Calculated properties

Calculations on tetragonal Mn6AuGaC2 [P4/mmm, No. 123] with SevenNet-l3i5 (machine-learned potential) yield a lowest zone-center optical phonon frequency (negative if imaginary) of -35.24 cm⁻¹.

With GFN1-xTB (tight binding), we obtain for Ga2PAs [P3m1] (P3m1 order with 17% unlike pairs) a volume per atom of 23.2 Å^3/atom.

Calculations on rhombohedral PbCd3Se2Te2 [R3m, No. 160] with PET-OMat-S (machine-learned potential) (remark: without LO-TO splitting) yield a highest phonon wavenumber at q = 0 (without LO–TO splitting) of 131 cm⁻¹.

With PBE0@PBE, we obtain for Ga3InP4 [P3m1] a calculated direct band gap of 2.377 eV.

With PET-MAD-S 1.6 (machine-learned potential), we obtain for orthorhombic SnGeO4 [Cmmm, No. 65] ((001) biaxial strain, ε = +1%) an energy relative to the unstrained structure of 2.357 meV per atom and a mean in-plane stress σ∥ (positive = tensile) of 3.469 GPa.

With AM05, we obtain for tetragonal CdZnS2 [P-4m2, No. 115] a lowest zone-center optical phonon frequency (negative if imaginary) of 62.77 cm⁻¹.

With PET-OMat-S (machine-learned potential), we obtain for trigonal GeSi5C6 [P3m1, No. 156] a volume per atom of 10.8 Å^3/atom.

Calculations on tetragonal Pt8In2Se [P4/mmm, No. 123] with PET-OMat-S (machine-learned potential) yield a compression modulus of 159 GPa.